{"compound": "Ba2 Bi1 Pt4 Sb3", "space_group": "P-4m2, no. 115", "method": "r2SCAN+rVV10", "Vzz at the Ba nucleus [×10²¹ V/m²]": 2.16, "asymmetry parameter η of the Ba EFG tensor": 0.33, "magnitude of e²qQ/h at the Ba site [MHz]": 12.3, "Ba NQR frequency ν_NQR (highest line) [MHz]": 6.28, "Vzz at the Bi nucleus [×10²¹ V/m²]": -45.6, "asymmetry parameter η of the Bi EFG tensor": 0.00}
{"compound": "La1 Pt3 Sb1", "space_group": "I4mm, no. 107", "method": "r²SCAN", "magnitude of e²qQ/h at the Sb site [MHz]": 61.8, "Sb NQR frequency ν_NQR (highest line) [MHz]": 18.5}
{"compound": "Bi2 I1 S4 Sb1", "space_group": "C2/m, no. 12", "method": "r2SCAN+rVV10", "magnitude of e²qQ/h at the Sb site [MHz]": 61.5, "Sb NQR frequency ν_NQR (highest line) [MHz]": 17.9, "Vzz at the I nucleus [×10²¹ V/m²]": 27.3, "asymmetry parameter η of the I EFG tensor": 0.92, "magnitude of e²qQ/h at the I site [MHz]": 454, "I NQR frequency ν_NQR (highest line) [MHz]": 122}
{"compound": "Ca2Sn2AsP", "space_group": "P4mm", "method": "r2SCAN+rVV10", "bulk modulus K [GPa]": 51}
{"compound": "Nb3 Si2 Ti3", "space_group": "R32, no. 155", "method": "r²SCAN", "nearest-neighbour Ti–Nb distance [Å]": 2.52, "nearest-neighbour Ti–Si distance [Å]": 2.79}
{"compound": "As2 Ba1 Mg1 Sn1", "space_group": "Cmc21, no. 36", "method": "r2SCAN+rVV10", "energy separation between the two highest valence bands [eV]": 0.00}
{"compound": "Co2 N1 Sb1 Sr1", "space_group": "Cmcm, no. 63", "system": "121Sb Mössbauer parameters", "method": "r²SCAN", "Sb IS vs. InSb [mm/s]": 1.98, "eQV_zz(Sb) [mm/s]": 1.60, "Vzz at the Sb nucleus [×10²¹ V/m²]": -3.65, "asymmetry parameter η of the Sb EFG tensor": 0.21}
{"compound": "Ca2 Ge2 Pd1", "space_group": "C2/m, no. 12", "method": "r²SCAN", "Pd 4d electron count per atom (filled states)": 9.4, "occupied Pd 4d band center relative to the Fermi level [eV]": -3.20, "Ge 4s electron count per atom (filled states)": 1.6, "occupied Ge 4s band center relative to the Fermi level [eV]": -8.32, "Ge 4p electron count per atom (filled states)": 3.5, "occupied Ge 4p band center relative to the Fermi level [eV]": -2.23}
{"compound": "B2 Ir1 Ni3", "space_group": "C2/m, no. 12", "method": "r²SCAN", "N(EF) including spin-orbit coupling [per eV per atom]": 0.41, "E_coh (SOC) [eV/atom]": 5.62}
{"compound": "Fe6 Ni1 Pt12", "space_group": "R-3, no. 148", "method": "r²SCAN", "ħω_p [eV]": 3.90, "root mean square (RMS) electron velocity on the Fermi surface [×10⁵ m/s]": 3.20, "resistivity–mean free path product (ρλ) [×10⁻¹⁶ Ω m²]": 15.1, "lowest free-carrier plasma energy [eV]": 3.88, "maximum plasma frequency [eV]": 3.95, "ρλ product along the best axis [×10⁻¹⁶ Ω m²]": 13.9}
{"compound": "Th2Al2C3", "space_group": "Pnnm", "method": "r²SCAN", "Th 6d projected DOS at the Fermi level (states/eV per Th atom)": 0.041, "Th 5f projected DOS at the Fermi level (states/eV per Th atom)": 0.039, "Al 3p projected DOS at the Fermi level (states/eV per Al atom)": 0.041, "C 2p projected DOS at the Fermi level (states/eV per C atom)": 0.050}
{"compound": "Cu1 Mg3 Pt2", "space_group": "Cmmm, no. 65", "method": "r²SCAN", "worst-axis resistivity scaling figure of merit ρ0 × λ [×10⁻¹⁶ Ω m²]": 10.8}
{"compound": "Li4 O16 Ti3 V5", "space_group": "P1, no. 1", "method": "r2SCAN+U", "magnetic moment per atom [μB/atom]": 0.32}
{"compound": "Pd3CuZn2", "space_group": "P4/mmm", "method": "r²SCAN", "Vzz at the Cu nucleus [×10²¹ V/m²]": 0.33, "asymmetry parameter η of the Cu EFG tensor": 0.00, "magnitude of e²qQ/h at the Cu site [MHz]": 1.76, "Cu NQR frequency ν_NQR (highest line) [MHz]": 0.882, "Vzz at the Zn nucleus [×10²¹ V/m²]": -0.87, "asymmetry parameter η of the Zn EFG tensor": 0.00}
{"compound": "Cu2 Mg1 O8 V2", "space_group": "C2/m, no. 12", "method": "HSE", "calculated smallest direct gap [eV]": 3.77}
{"compound": "Ni1 Os3 Sc2", "space_group": "R-3m, no. 166", "method": "r²SCAN", "Im ε_inter at ħω = 0.5 eV": 62, "Im ε_inter at ħω = 0.75 eV": 55, "Im ε_inter at ħω = 1 eV": 49, "Im ε_inter at ħω = 1.25 eV": 46, "Im ε_inter at ħω = 1.5 eV": 48, "Im ε_inter at ħω = 2 eV": 36}